Computed values

Task: estimate the r2SCAN meta-GGA result for Al3 Dy1 Zn5 in I4/mmm.
Answer: electrons per atom (filled shells, Dy 5d) 3.0, band centre from the Fermi level (filled shells, Dy 5d) -2.66 eV, electrons per atom (filled shells, Zn 3d) 9.9, band centre from the Fermi level (filled shells, Zn 3d) -8.01 eV, electrons per atom (filled shells, Al 3p) 2.7 and band centre from the Fermi level (filled shells, Al 3p) -4.05 eV

Q: What does r2SCAN+U+rVV10 give for Cl6 Cr1 Cs1 Pb1 in P312?
A: The electrons per atom (filled shells, Cs 5p) is 6.0, the band centre from the valence band top (filled shells, Cs 5p) is -6.56 eV, the electrons per atom (filled shells, Pb 6s) is 2.0, the band centre from the valence band top (filled shells, Pb 6s) is -5.78 eV, the electrons per atom (filled shells, Pb 6p) is 1.2 and the electrons per atom (filled shells, Cr 3d) is 4.4.

Q: What does r2SCAN+rVV10 give for Br5 Cs3 Li2 in Imm2?
A: The electrons per atom (filled shells, Cs 5p) is 6.0, the band centre from the valence band top (filled shells, Cs 5p) is -6.81 eV, the electrons per atom (filled shells, Br 4p) is 5.8 and the band centre from the valence band top (filled shells, Br 4p) is -0.95 eV.

Task: estimate the r2SCAN meta-GGA result for Th2CH in P3m1.
Answer: electrons per atom (filled shells, Th 6d) 2.6, electrons per atom (filled shells, Th 5f) 0.5, band centre from the Fermi level (filled shells, Th 5f) -1.99 eV, electrons per atom (filled shells, C 2p) 3.0, band centre from the Fermi level (filled shells, C 2p) -2.43 eV and electrons per atom (filled shells, H 1s) 1.1

Task: estimate the r2SCAN+rVV10 result for C16H16Cl4N2O6U in P-1.
Answer: electrons per atom (filled shells, U 5f) 2.7, band centre from the valence band top (filled shells, U 5f) -1.51 eV, electrons per atom (filled shells, C 2p) 2.7, band centre from the valence band top (filled shells, C 2p) -4.79 eV, electrons per atom (filled shells, O 2p) 4.5 and band centre from the valence band top (filled shells, O 2p) -3.08 eV

Q: What does r2SCAN meta-GGA give for Ge1 Sc1 Ti1 in P-62m?
A: The electrons per atom (filled shells, Sc 3d) is 1.9, the band centre from the Fermi level (filled shells, Sc 3d) is -1.53 eV, the electrons per atom (filled shells, Ti 3d) is 2.9, the band centre from the Fermi level (filled shells, Ti 3d) is -1.36 eV, the electrons per atom (filled shells, Ge 4s) is 1.4 and the band centre from the Fermi level (filled shells, Ge 4s) is -8.83 eV.

Task: estimate the r2SCAN meta-GGA result for Ba3Pd4P4 in Pmmm.
Answer: electrons per atom (filled shells, Ba 5p) 6.0, band centre from the Fermi level (filled shells, Ba 5p) -13.21 eV, electrons per atom (filled shells, Pd 4d) 9.4, band centre from the Fermi level (filled shells, Pd 4d) -2.99 eV, electrons per atom (filled shells, P 3p) 4.0 and band centre from the Fermi level (filled shells, P 3p) -3.23 eV

Q: What does r2SCAN meta-GGA give for In3 Rh1 Y2 in Pmm2?
A: The electrons per atom (filled shells, In 5p) is 2.2 and the band centre from the Fermi level (filled shells, In 5p) is -2.64 eV.